formula & symmetry & theory & result \\
\hline
Nb₃ZrLaCa₃O₁₂ & Pc, monoclinic & r²SCAN & shear modulus μ 73 GPa; tensile modulus 191 GPa \\
VMg₂Se₄F & P2₁/m, monoclinic & PET-OMat, harmonic, on a structure that the potential relaxed and DFT didn't & lowest zone-center optical phonon frequency (MLIP, imaginary shown as negative) 56 cm-1; ω_max(Γ) (MLIP, no LO-TO splitting) 700 cm-1; lowest vibrational wavenumber among modes that double the unit cell (machine-learned force field, negative when imaginary) 16 cm-1; imaginary soft-mode frequency from an ML potential (most negative value, 0 if none) 0 cm-1; maximum phonon frequency (machine-learning potential) 736 cm-1; average vibrational frequency calculated with a machine-learned force field 225 cm-1 \\